Within HSE06, $\mathrm{In_{Ge}}$ in ordered Ge$_{1.5}$Si$_{1.5}$N$_4$ (space group R3, No. 146) (1 in 6) is found to have a calculated largest energy gap near the Fermi level of 2.914 eV, a calculated highest occupied to lowest unoccupied eigenvalue gap of 1.049 eV, a total spin moment m$_s$ of the cell of 1 μ_B and a largest single-site spin moment (m$_{max}$) of 0.500 μ_B.
ordered AlP$_{0.5}$As$_{0.5}$ (11$\bar{2}$0) (space group P$\bar{6}$m2, No. 187) (10.9 Å film) was studied in PBEsol, where its average nearest-neighbour interatomic distance equals 2.488 Å, its film thickness t from the outermost nuclear positions equals 11.06 Å and its min. internuclear distance equals 2.458 Å.